Crystal & Symmetry & System & Method & Remark & Result \\
\hline
amorphous In-Zn-O with In:Zn = 1:1 & - & O atom (bonded to 1 In and 3 Zn; 3.02 Å from the defect) at interstitial H (charge -1; as a hydroxyl; nearest metals Zn at 2.5 Å, In at 2.6 Å, In at 2.7 Å, Zn at 2.8 Å and In at 2.8 Å) & HSE06 on r²SCAN geometries & such values missed their lab check; a learned potential made the glass; it may ionize in a larger cell; metals trap two of the electrons, and in HSE06 such forms are almost never as stable as charge +1; includes a lasting rearrangement of the glass; the sign means little, as η is near 1 & C_Q (e²qQ/h) of ¹⁷O 1.96 MHz \\
fluorite-type nickel disilicide & - & substitutional chromium impurity at the nickel site & r2SCAN & not checked against measurements & relaxation volume ΔV$_{rel}$ -2.5 Å^3; biaxial strain coefficient of the formation energy, (001) plane, tensile strain positive 16 meV/%; strain coefficient of the formation energy for uniaxial stress along [100], tension positive 5 meV/% \\
gas-phase dissociative ionization e⁻ + TiCp → Ti⁺ + Cp + 2 e⁻ & - & - & PBE0-D3(BJ)//ωB97X-D3(BJ) & not checked against measurements; a ground state's spin is unsure & thermochemical threshold E$_{th}$(0 K) 10.20 eV \\
monoclinic AlAu & P2$_1$/m, #11 & gold self-interstitial, angle between the a and c axes of 92° & r2SCAN & - & relaxation volume in a 240-site supercell 22.4 Å^3; nearest defect atom–Al distance 2.44 Å; Bader charge of the Au defect atom -1.65 e \\
TiN(111) ending in a complete oxygen layer at the would-be nitrogen sites, with every third O atom bonded to H & - & reaction O-H* + MoCl5 → O-MoCl4* + HCl at a full inhibitor layer of trimethoxy(propyl)silane (bound by Si(nPr)(OMe)3 + H* → SiC5H13O2* + CH4O; 1.8 per nm²), less one molecule per cell,, in-plane cell area 1.62 nm² & r²SCAN+rVV10 & - & reacting H–Cl bond distance at the saddle point 1.32 Å; reacting Mo–O bond distance at the saddle point 2.60 Å; reacting O–H bond distance at the saddle point 1.85 Å; reacting Mo–Cl bond distance at the saddle point 2.62 Å \\
MoO$_2$Br$_2$* + Si* → MoO$_2$Br* + SiBr* on Si-terminated tetragonal MoSi$_2$(112) & - & - & harmonic transition-state theory on RPBE//rev-vdW-DF2 & - & log10 k$_{fwd}$ (s⁻¹ per site, unit coverages) at 200 °C 1.3; log10 k$_{fwd}$ (s⁻¹ per site, unit coverages) at 300 °C 3.2; log10 k$_{fwd}$ (s⁻¹ per site, unit coverages) at 400 °C 4.5 \\
hydroxylated (0001) slab of wurtzite ZnO (bridging OH: 5.6 nm⁻²) & - & surface O atom (bonded to H and Zn, and to Zr of the adsorbate; donating an H bond to O; 0.5 Å above the adsorbate-free surface's top heavy atom) beside the adsorbed product of the step O-H* + Zr(NMe2)4 → O-Zr(NMe2)3* + HNMe2, at a coverage of 0.92/nm² & r²SCAN on r²SCAN+rVV10 geometries & the slab has an unscreened polarization field; the product may have lower forms & ground-state Bader charge of O -1.37 e; final-state Bader charge of O, including the core-hole charge -0.85 e \\
diamond cubic Si & Fd-3m & Ni on Si's site, charge -1, spin 1/2, about Cs symmetry, nucleus: Si with 4 Si at 2.35 to 2.40 Å, 3.64 Å from the atom with the most spin, mean of 4 alike & r²SCAN on HSE06 geometries & not the lowest state that a search found; the ground state is unsure; the isotropic part lacks core polarization & ²⁹Si Fermi contact term -21.6 MHz; ²⁹Si anisotropic hyperfine parameter b (with A∥ = a + 2b) -2.59 MHz \\